1. RuTiRhSe4 in Cm: DFT-r2SCAN Se 4p orbital occupancy per atom 4.3, mean energy of the filled selenium 4p states measured from the Fermi level -4.45 eV
2. RbAgBe2F6 in C2/c: DFT-r2SCAN Rb 4p orbital occupancy per atom 5.9, barycentre of the filled part of the Rb 4p band referenced to the valence band edge Ev -8.55 eV, Ag 4d orbital occupancy per atom 10, barycentre of the filled part of the Ag 4d band referenced to the valence band edge Ev -0.60 eV, F 2p orbital occupancy per atom 5.7, barycentre of the filled part of the F 2p band referenced to the valence band edge Ev -3.80 eV
3. C15H10O6Zn in P2/c: r2SCAN+rVV10 Zn 3d orbital occupancy per atom 9.9, barycentre of the filled part of the Zn 3d band referenced to the valence band edge Ev -4.29 eV, H 1s orbital occupancy per atom 0.6, barycentre of the filled part of the H 1s band referenced to the valence band edge Ev -5.56 eV, C 2p orbital occupancy per atom 2.7, barycentre of the filled part of the C 2p band referenced to the valence band edge Ev -4.51 eV
4. PbAgTl2Br5 in Cmc2_1: r2SCAN+rVV10 Tl 6s orbital occupancy per atom 2.0, barycentre of the filled part of the Tl 6s band referenced to the valence band edge Ev -3.61 eV, Tl 6p orbital occupancy per atom 0.8, Ag 4d orbital occupancy per atom 9.9, barycentre of the filled part of the Ag 4d band referenced to the valence band edge Ev -2.05 eV, Pb 6s orbital occupancy per atom 2.0
5. In3Rh2La3 in C2/m: DFT-r2SCAN La 5d orbital occupancy per atom 2.1, mean energy of the filled lanthanum 5d states measured from the Fermi level -2.26 eV, La 4f orbital occupancy per atom 0.2, mean energy of the filled lanthanum 4f states measured from the Fermi level -1.80 eV, Rh 4d orbital occupancy per atom 8.3, mean energy of the filled rhodium 4d states measured from the Fermi level -2.68 eV
6. SnPtPr in Pnma: DFT-r2SCAN Sn 5p orbital occupancy per atom 2.8, mean energy of the filled tin 5p states measured from the Fermi level -2.77 eV
7. Cu2Si in Cm: DFT-r2SCAN Cu 3d orbital occupancy per atom 9.7, mean energy of the filled copper 3d states measured from the Fermi level -3.97 eV, Si 3p orbital occupancy per atom 3.2, mean energy of the filled silicon 3p states measured from the Fermi level -4.95 eV
8. Ga2Pd4YCa in P-6m2: DFT-r2SCAN Ga 4p orbital occupancy per atom 2.3, mean energy of the filled gallium 4p states measured from the Fermi level -2.99 eV
9. SnMgGeCl6 in P4_2nm: r2SCAN+rVV10 Cl 3p orbital occupancy per atom 5.5, barycentre of the filled part of the Cl 3p band referenced to the valence band edge Ev -2.97 eV
10. Sc6SbO12 in R-3: DFT-r2SCAN O 2p orbital occupancy per atom 5.0, mean energy of the filled oxygen 2p states measured from the Fermi level -1.92 eV
11. TiRhGa3 in Pm-3m: DFT-r2SCAN Ga 4p orbital occupancy per atom 2.2, mean energy of the filled gallium 4p states measured from the Fermi level -4.20 eV
12. bismuth ferrite in R-3: r2SCAN+U Bi 6s orbital occupancy per atom 1.6, barycentre of the filled part of the Bi 6s band referenced to the valence band edge Ev -8.62 eV, Bi 6p orbital occupancy per atom 1.5, barycentre of the filled part of the Bi 6p band referenced to the valence band edge Ev -3.38 eV, Fe 3d orbital occupancy per atom 5.6, barycentre of the filled part of the Fe 3d band referenced to the valence band edge Ev -5.77 eV
13. La2MgCu2 in P4/mbm: DFT-r2SCAN La 5d orbital occupancy per atom 2.6, mean energy of the filled lanthanum 5d states measured from the Fermi level -1.77 eV, La 4f orbital occupancy per atom 0.2, mean energy of the filled lanthanum 4f states measured from the Fermi level -1.43 eV, Cu 3d orbital occupancy per atom 9.7, mean energy of the filled copper 3d states measured from the Fermi level -3.30 eV
14. CuSbAsTe in R-3m: r2SCAN+rVV10 Cu 3d orbital occupancy per atom 9.7, mean energy of the filled copper 3d states measured from the Fermi level -3.09 eV, Sb 5s orbital occupancy per atom 1.8, mean energy of the filled antimony 5s states measured from the Fermi level -9.04 eV, Sb 5p orbital occupancy per atom 2.9, mean energy of the filled antimony 5p states measured from the Fermi level -3.41 eV
15. Pd2DySi in Pnma: DFT-r2SCAN Dy 5d orbital occupancy per atom 2.0, mean energy of the filled dysprosium 5d states measured from the Fermi level -2.95 eV, Pd 4d orbital occupancy per atom 9.3, mean energy of the filled palladium 4d states measured from the Fermi level -3.77 eV, Si 3p orbital occupancy per atom 3.0, mean energy of the filled silicon 3p states measured from the Fermi level -3.63 eV
16. GaIn3Ag in Cmce: DFT-r2SCAN Ga 4s orbital occupancy per atom 1.2, mean energy of the filled gallium 4s states measured from the Fermi level -5.77 eV, Ga 4p orbital occupancy per atom 1.9, mean energy of the filled gallium 4p states measured from the Fermi level -3.46 eV